formula & method & remark & result \\
\hline
MgCN2 (01-12) covered by Zn2SnO4 (101) [spinel (111)] & r²SCAN+rVV10 with HSE06 band edges & - & valence offset (film less substrate) -1.03 eV; conduction offset (film less substrate) -3.24 eV \\
β-Ga2O3 (010) with an In overlayer & r²SCAN with HSE06 band edges & this method failed its lab check & electron barrier 0.75 eV; hole barrier 3.44 eV \\
Zn0.5Mg0.5S0.625Se0.375/ZnSe heterostructure grown on ZnSe(110) & HSE06+SOC & - & electron barrier from the first layer into the second -0.238 eV; hole barrier from the first layer into the second -0.753 eV; calculated first layer's gap 3.314 eV; calculated second layer's gap 2.323 eV \\
AlN (0001) with a Mg5Ga2 overlayer & r²SCAN with HSE06 band edges & this method failed its lab check & electron barrier 2.35 eV; hole barrier 3.26 eV \\
Ca4Bi2O (001) covered by LaOF (001) & r²SCAN+rVV10 with HSE06 band edges & - & valence offset (film less substrate) -4.08 eV; conduction offset (film less substrate) 1.39 eV \\
solid solution of strontium in ruthenium & DFT (r2SCAN) & - & slope of the stacking-fault energy -60.896 mJ/m² per at.%; stacking-fault energy of the pure metal 702.062 mJ/m²; volume added per dissolved atom 11.875 Å³ \\
Ccce AuSn4(010) on P-6m2 MoP(10-10) & r²SCAN+rVV10 & - & work of separation 1.18 J/m²; shortest distance across 2.51 Å; contact potential -1.13 eV \\
a-HfO2 with an Ag3Mo overlayer & r²SCAN with HSE06 band edges & a learned potential made the glass; doubtful & hole barrier 3.848 eV \\
a-Hf0.6Nb0.4O2.2/MoS2 monolayer & r²SCAN with hybrid band edges & a learned potential made the glass; this method failed its lab check & electron barrier 1.162 eV; hole barrier 2.266 eV \\
HgPo (100) covered by LaBi (100) & r²SCAN+rVV10 & - & work of separation 0.94 J/m²; shortest distance across 2.98 Å; contact potential -0.82 eV \\
InGaO3 (10-12) covered by ZrN (100) & r²SCAN+rVV10 & - & shortest distance across 2.04 Å; interface dipole -2.99 eV \\
P42/mnm IrO2(101) on C2/m Al2O3(100) & r²SCAN+rVV10 & - & shortest distance across 1.81 Å; interface dipole 0.68 eV \\
Cmcm NbB(010) on P21/c HfO2(11-1) & r²SCAN+rVV10 & this method failed a lab check: work of separation & work of separation 2.39 J/m² \\
LaPb3 on Ge(001) & r²SCAN with HSE06 band edges & this method failed its lab check & electron barrier 0.20 eV; hole barrier 0.45 eV \\
Cr (110)/TiO2 (001) (anatase structure) stack & r²SCAN+rVV10 & - & spacing 1.37 Å \\
monoclinic Ga2O3 (100) covered by LaGa2 (10-12) & r²SCAN+rVV10 & - & shortest distance across 2.41 Å; interface dipole -1.35 eV \\